When VS2IBr [P-1] is calculated with MACE-MPA-0+D3(BJ) (machine-learned potential) (remark: doubtful: it relaxed to a cell whose proportions differ from the given one's by over 8%), the softest optical mode frequency at q = 0 (negative if unstable) is 59.34 cm^-1.
When LaIr3Ge2 [P6/mmm] is calculated with r2SCAN meta-GGA, the computed band-gap energy is 0.0 eV.
We ran r2SCAN meta-GGA on TiSi4C5 [I-4m2] and found that its Hill-averaged shear modulus GH is 120.3 GPa, its polycrystalline Young's modulus (Hill) is 303.5 GPa, its C11 is 468.0 GPa, its C12 is 30.24 GPa and its C13 is 134.5 GPa.
We ran r2SCAN meta-GGA on Rb2KIrCl6 [I4/m] and found that its softest optical mode frequency at q = 0 (negative if unstable) is 19.81 cm^-1, its one-third of the trace of the high-frequency dielectric tensor is 2.828 and its orientationally averaged refractive index in the long-wavelength limit is 1.681.
When Sc2Sn [P63/mmc] (same cell size and shape as Ti2Sn) is calculated with WC, the computed band-gap energy is 0.0 eV.
We ran r2SCAN meta-GGA on LiO [P-6m2] (8 GPa) and found that its volume change is -7.346 %.
We ran DD-r²SCANH+SOC on BeCd2Te3 [P3m1] and found that its computed minimum vertical band gap is 1.943 eV.
When Cu2Ge4Sb5As [Cm] is calculated with HSE06 hybrid DFT, the volume is 27 Å^3/atom.
When TiNb2Cr [P4/mmm] is calculated with rSCAN, the density of states N(E) averaged over approximately EF ± 0.2 eV is 1.365 states/eV per atom and the mean Fermi velocity ⟨vF⟩ is 3.541 10⁵ m/s.
When WPtS3Te [P3m1] is calculated with rVV10, the volume is 21 Å^3/atom.
When B7NP6 [R3] is calculated with AFQMC, the cohesive energy is 5.325 eV atom⁻¹.
When La2CP3 [Imm2] is calculated with PET-OMAD-S (machine-learned potential) (remark: without LO-TO splitting), the highest phonon wavenumber at q = 0 (without LO–TO splitting) is 684 cm^-1.
We ran DFT (PBEsol) on alpha-rhombohedral B (ε_[11-20] = +1.5%, uniaxial) (remark: without LO-TO splitting) and found that its highest phonon wavenumber at q = 0 (without LO–TO splitting) is 1176 cm^-1.
When Ta2RhSi2 [P4/mbm] is calculated with r2SCAN meta-GGA, the phonon-limited basal-plane resistivity at room temperature is 93.77 micro-ohm cm, the phonon-limited electrical resistivity ρc at room temperature is 83.78 micro-ohm cm, the electron-phonon coupling constant λ is 0.665 and the electronic MFP λe (T = 300 K) is 2.494 nm.
When Cu2HgZrSe2Te2 [Fmm2] (+2% equibiaxial strain in (100)) is calculated with Hartree-Fock, the computed band-gap energy is 6.7 eV.
We ran DFT-LDA on MgIn2HfO6 [R3] (remark: doubtful: it includes the strain energy of another functional's geometry) and found that its formation energy is -2.7 eV atom⁻¹.
When CaReF6 [R-3] is calculated with r²SCAN+rVV10, the maximum local spin moment is 2.579 Bohr magnetons.
When AgCaAsS4 [I-4] is calculated with BEEF-vdW, the hole effective mass mh* harmonically averaged over directions is 2.246 m0.
When CaBi2O6 [P-31m] is calculated with PBEsol+D3(BJ), the formation energy is -1.4 eV atom⁻¹.
When Rb2HgF5 [P4/mmm] is calculated with r2SCAN meta-GGA, the D_calc is 4.662 g/cc, the average nearest-neighbour interatomic distance is 2.355 angstrom, the lattice parameter along the a axis is 6.072 angstrom, the c is 4.506 angstrom and the mean distance between the rubidium site and the 10 closest atoms is 3.097 angstrom.
When InSnBi [F-43m] is calculated with DFT (PBEsol), the volume is 33 Å^3/atom.
We ran SCAN0 on Ga3AlAs4 [Pmm2] and found that its computed minimum vertical band gap is 2.401 eV. Experimentally, Ga0.75Al0.25As (alloy, F-43m) has a band gap of 1.81 eV (film, 300 K, direct, reflectivity).
When Cs2HgSiSe4 [I-4] is calculated with HSE06 hybrid DFT (remark: without LO-TO splitting), the highest phonon wavenumber at q = 0 (without LO–TO splitting) is 405 cm^-1.
When CrTi2SiC4 [P3m1] is calculated with DFT (PBEsol), the C44 is 49.63 GPa, the maximum local spin moment is 1.528 Bohr magnetons, the isotropic Poisson ratio (VRH) is 0.354, the longitudinal acoustic velocity (polycrystalline average) is 8.154 km/s, the shear sound speed (polycrystalline) is 3.877 km/s and the θD from elastic constants is 573.6 K.